Hf6PtSn in #147, (0001)-plane biaxial strain: +3% | DFT-r2SCAN | electronic density of states near the Fermi level (within about 0.4 eV) 0.794 states/eV per atom | strain energy 24.21 meV/atom | mean biaxial stress (tension positive) 6.016 GPa
FeNbF6 in #225, FM | DFT-r2SCAN | electronic density of states near the Fermi level (within about 0.4 eV) 0.587 states/eV per atom | spin polarization around the Fermi energy -100 % | max. atomic spin moment ms 3.732 Bohr magnetons
MgNi8 in #139, spin-unpolarized | DFT-PBEsol | electronic density of states near the Fermi level (within about 0.4 eV) 2.025 states/eV per atom | total energy relative to the FM-initialised calculation 20.26 meV per Ni atom
Hf3ZrFe4 in #139, I4/mmm atomic arrangement with 50% mixed pairs | DFT (LDA) | electronic density of states near the Fermi level (within about 0.4 eV) 0.662 states/eV per atom
Nb2CoAl4 in #8, FM | HSEsol | electronic density of states near the Fermi level (within about 0.4 eV) 0.252 states/eV per atom | spin polarization around the Fermi energy -1.28 % | max. atomic spin moment ms 1.824 Bohr magnetons
NiCu3Al8 in #21, pressure: 12 GPa | WC | electronic density of states near the Fermi level (within about 0.4 eV) 0.350 states/eV per atom
Ga6N2P3Sb in Pm | DFT-r2SCAN | electronic density of states near the Fermi level (within about 0.4 eV) 0.080 states/eV per atom
HfNb6C2N5 in #44 | DFT-HSE06 | electronic density of states near the Fermi level (within about 0.4 eV) 0.328 states/eV per atom